Computed values

Calculations on the reaction AsH3(g) + Cl* → AsH2* + HCl(g) (exchange with a surface group; the two bonds swap partners) at a surface Si atom on chlorine-passivated silicon (111) surface (in-plane supercell area of 1.15 nm²) with r²SCAN+rVV10 yield a new As-Si bond length in the product of 2.39 Å.